First-principles data

Crystal	Method	Valence offset (film less substrate) [eV]	Conduction offset (film less substrate) [eV]
I4/mmm La2O2Te(101) on Fd-3m Ge(111)	r2SCAN+rVV10 with HSE06 band edges	0.00804	1.95
RbAgO(101) (I4/mmm)/BiTaO<sub>4</sub>(010) (Pnna)	r2SCAN+rVV10 with HSE06 band edges	2.26	0.927
GaAs(110) (F-43m)/Sr<sub>2</sub>Ta<sub>2</sub>O<sub>7</sub>(010) (Cmcm)	r2SCAN+rVV10 with HSE06 band edges	3.90	0.851
Fe<sub>2</sub>O<sub>3</sub>(0001) (R-3c)/BaAl<sub>2</sub>O<sub>4</sub>(0001) (P6<sub>3</sub>22)	r2SCAN+rVV10 with HSE06 band edges	0.951	-1.24
Mg<sub>2</sub>Si(111) (Fm-3m)/La<sub>2</sub>O<sub>3</sub>(0001) (P-3m1)	r2SCAN+rVV10 with HSE06 band edges	3.37	-1.36
I-42d ZnSiAs2(110) on Fm-3m PbSe(110)	r2SCAN+rVV10 with HSE06 band edges	0.235	1.62
AlGaN<sub>2</sub>(100) (Pmc2<sub>1</sub>) [wurtzite (11-20)]/HfO<sub>2</sub>(010) (Pbca)	r2SCAN+rVV10 with HSE06 band edges	1.24	-0.378
P63/mmc Li3As(0001) on P63mc CdS(11-20)	r2SCAN+rVV10 with HSE06 band edges	1.98	0.869
PtS(110) (P4<sub>2</sub>/mmc)/CsO(011) (Immm)	r2SCAN+rVV10 with HSE06 band edges	0.165	-1.50
Al<sub>4</sub>CO<sub>4</sub>(110) (Cmc2<sub>1</sub>)/Si(111) (Fd-3m)	r2SCAN+rVV10 with HSE06 band edges	-1.75	2.34
BaSe(100) (Fm-3m)/CsPbF<sub>3</sub>(100) (Pm-3m)	r2SCAN+rVV10 with HSE06 band edges	0.687	0.593
SrMg<sub>2</sub>Sb<sub>2</sub>(10-11) (P-3m1)/Ca<sub>2</sub>Ge(100) (Pnma)	r2SCAN+rVV10 with HSE06 band edges	-0.608	-0.00793